Simulation summary

| formula | space group | case | method | ionisation energy [eV] |
|---|---|---|---|---|
| MgSiP2(010) surface | #33 | terminated by P over MgSi, from the bulk band edges | DFT-HSE06 | 5.93 |